Calculated properties

Q: What does PET-OMat-S (machine-learned potential) give for Lu1 Pd1 Sn2 [P4/nmm]?
A: The incompressibility is 67 GPa.

Task: estimate the DSH result for CH₃Cl₃Sn [Pnma] (at 2 GPa).
Answer: theoretical E_g (direct) 6.622 eV

Task: estimate the mBJ result for Pb2 Se1 Sn2 Te3 [C2/m].
Answer: theoretical E_g (direct) 0.463 eV

Q: What does DFT-PBEsol give for Ba1 Co1 La1 O6 Ru1 [I4̄]?
A: The net magnetic moment μ is 0.59 Bohr magnetons per atom.

Task: estimate the DFT-PBEsol result for Cr1 Cu1 Fe2 [I4/mmm] (remark: doubtful).
Answer: longitudinal wave velocity of the polycrystalline aggregate 6.208 km s⁻¹, transverse wave speed c_T in a polycrystalline solid 3.490 km s⁻¹ and elastic Debye temperature θ_D 520.3 K

Task: estimate the rev-vdW-DF2 result for Ca2MnI6 [R-3].
Answer: incompressibility 15 GPa

Q: What does WC give for Al1 Cu1 Ga4 Te8 [P4̄2m]?
A: The theoretical E_g (direct) is 0.296 eV.

Q: What does DFT (LDA) give for Cu9 Ge1 In2 [P4/mmm] (+1% biaxial strain in the (110) plane)?
A: The mean atomic volume is 12.8 Å^3/atom.

Task: estimate the DFT-PBEsol result for Ge3 Se3 Sn2 Te2 [R3̄m].
Answer: electronic density of states near the Fermi level (within about 0.2 eV) 0.037 states/eV per atom

Q: What does hybrid DFT (HSE06) give for polar orthorhombic HfO₂ [Pca2₁] (+1.12% shear strain between [010] and [001])?
A: The theoretical bandgap energy is 6.08 eV.
Experimentally, HfO2 (phase not stated) has a band gap of 6.0 eV (gate dielectric).

Task: estimate the hybrid DFT (HSE06) result for As2 Cs1 O8 Ta1 [C2/m] (+1% biaxial strain in the (010) plane).
Answer: lattice parameter a 9.058 angstrom, cell length b 5.443 angstrom, unit-cell parameter c 9.232 angstrom, mass density 4.325 g/cm^3, mean nearest-neighbour (NN) spacing 1.827 angstrom and minimum distance from As to its nearest neighbors 1.632 angstrom

Task: estimate the DFT-PBEsol result for Fe2 K6 O5 [Cm] (remark: doubtful).
Answer: electron effective mass m* 4.52 m₀